HSE06 (relaxed in HSE06) gives an interstitial O₂ molecule in amorphous In-Ga-Zn oxide (In:Ga:Zn = 4:2:3) (at a site beside a void where it rests at charge 0 as a triplet O2 molecule, with O bonded to Zn at 2.32 Å, Zn at 2.37 Å, and O bonded to Zn at 2.23 Å, Fermi level at the conduction band minimum, against O2 gas) (remark: a learned potential made the glass; not checked against measurements, and a related check on crystals missed; without dispersion; one site in one model; includes a lasting rearrangement of the glass) a formation energy at charge -1 of 0.67 eV.

r2SCAN meta-GGA gives Ge on Al's site near the interface of amorphous Al2O3 on amorphous InGaZnO4 (0.5 Å into the amorphous Al2O3 from interface 2, at a site bonded to 4 O, Fermi level at the VBM of amorphous InGaZnO4, against Ge and fcc Al) (remark: one site in one model; not checked against measurements) a formation energy of the defect with charge q = +1 of 2.33 eV.

optB88-vdW//rev-vdW-DF2 gives Cu(CF3C(O)CC(CF3)O) adsorbed on Al/Cu-terminated θ-CuAl2(101) (remark: the same calculation in rev-vdW-DF2 missed its lab check) a formation energy relative to Cu(s), H₂O(g), CH₄(g), HF(g) and H₂(g) of 8.03 eV.

HSE06 hybrid DFT gives an O vacancy near the interface of amorphous HfO2 on amorphous In2O3 (1.0 Å into the amorphous HfO2 from interface 1, at a site bonded to 3 Hf + 1 In, Fermi level at the VBM of amorphous In2O3, against O2 molecules) (remark: one site in one model; not converged with the cell's size; a lower structure may be missing; not checked against measurements) a formation energy of the defect with charge q = +2 of -1.11 eV.

RPBE//rev-vdW-DF2 gives RuHCl₃/RuAl(110) with mixed Al/Ru termination (remark: the same calculation in rev-vdW-DF2 missed its lab check) a formation energy, ΔE_form, using solid Ru, HCl gas and H₂ gas as references of -1.73 eV.

HSE06 hybrid DFT predicts that Al on Si's site near the interface of SiO2 on the polar faces of Al0.25Ga0.75N (1.7 Å into the amorphous SiO2 from interface 1, the metal face, (0001), of Al0.25Ga0.75N against SiO2, at a site bonded to 4 O, Fermi level at the VBM of Al0.25Ga0.75N, against fcc Al and Si) (remark: one site in one model; a hybrid's energy for a metal is a doubtful reference; not checked against measurements) has a formation energy of the defect with charge q = +1 of 1.70 eV, a formation energy of the defect with charge q = 0 of 2.34 eV and a formation energy of the defect with charge q = -1 of 3.28 eV.

r2SCAN+rVV10//rev-vdW-DF2 gives Mo(CO) adsorbed on tetragonal MoSi₂(110) with mixed Mo/Si termination (remark: the same calculation in rev-vdW-DF2 missed its lab check; some starts fell apart, so it may be short-lived) a formation energy referenced to solid Mo and gas-phase CH₄, H₂O and H₂ of 3.01 eV.

HSE06 hybrid DFT predicts that a-ZrO₂/a-Al₂O₃ interface with a nearby oxygen vacancy (2.0 Å into the amorphous ZrO2 from interface 1, at a site bonded to 3 Zr, Fermi level at the VBM of amorphous ZrO2, against O2 molecules) (remark: one site in one model; a nearby site is lower; a lower state of another sort isn't counted; not checked against measurements) has a formation energy of the defect with charge q = +1 of 2.08 eV.